We ran DFT-PBEsol on the Σ17 (334)[1-10] symmetric tilt grain boundary in diamond-structure silicon (remark: not checked against measurements; may depend on the cell's size) and found that its grain boundary energy per unit area is 0.552 J m⁻².
We ran RPBE on the Σ17(530)[001] symmetric tilt grain boundary of fcc rhodium (remark: the same calculation in r2SCAN missed its lab check) and found that its grain boundary energy per unit area is 1.434 J m⁻².
We ran RPBE on Sigma-3 (331)/(5 5 11)[1-10] asymmetric tilt grain boundary in face-centered cubic Al (remark: the same calculation in r2SCAN missed its lab check) and found that its grain boundary energy per unit area is 0.207 J m⁻².
When the Σ31 (7-32)[11-2] symmetric tilt grain boundary in bcc Ta is calculated with DFT (r2SCAN) (remark: this method missed its lab check), the grain boundary energy per unit area is 1.284 J m⁻² and the excess volume per unit area is 0.21 angstrom.
We ran DFT (r2SCAN) on the Σ25 (534)[11-2] symmetric tilt grain boundary in CsCl-type IrAl (remark: not checked against measurements) and found that its grain boundary energy per unit area is 1.618 J m⁻² and its excess volume per unit area is 0.43 angstrom.
When the Σ87 (11 -7 2)[11-2] symmetric tilt grain boundary in bcc W is calculated with RPBE (remark: the same calculation in r2SCAN missed its lab check), the grain boundary energy per unit area is 2.579 J m⁻².
We ran DFT-PBEsol on the Σ7 (21-30)[0001] symmetric tilt grain boundary in hcp Ru (remark: the same calculation in r2SCAN missed its lab check) and found that its grain boundary energy per unit area is 1.959 J m⁻².
We ran DFT-PBEsol on a Σ9 [1-10] (552)//(-1-12) asymmetrical tilt boundary in FCC Cu (remark: the same calculation in r2SCAN missed its lab check; may depend on the cell's size) and found that its grain boundary energy per unit area is 0.861 J m⁻².